Calculated properties

When the Cs3PtO4 (100) surface (I4/mmm, no. 139) (slab thickness = 6.7 Å) is calculated with SOGGA, the electronic density of states near the Fermi level (within about 0.2 eV) is 1.448 states/eV per atom.
We ran PBEsol on the (0001) surface of Ta3W (R-3m) (4.7 Å film) and found that its electronic density of states near the Fermi level (within about 0.2 eV) is 1.079 states/eV per atom.